CaPdPtGe2 (space group #119) was studied in HSE06, where its enthalpy of formation equals -0.82 eV per atom.

Within PBEsol, CaAu3Ga (space group #107) is found to have an enthalpy of formation of -0.50 eV per atom.